* a-InGaZnO4 model prepared by cooling at 270 K/ps, O atom (bonded to 2 In and 1 Ga; 3.04 Å from the defect) at interstitial H (charge +1; as a hydroxyl; nearest metals Ga at 2.4 Å, Zn at 2.6 Å, Ga at 2.6 Å, In at 2.7 Å and In at 2.7 Å): r2SCAN meta-GGA (remark: not checked against measurements; a learned potential made the glass; without the cell's charged background, about 0.2 eV higher per unit of positive charge; with the core hole its sign may differ) initial-state O 1s binding-energy shift (relative to its element's mean in the defect-free film) -0.08 eV, initial-state O 1s binding-energy shift (relative to the same atom without the defect) -0.19 eV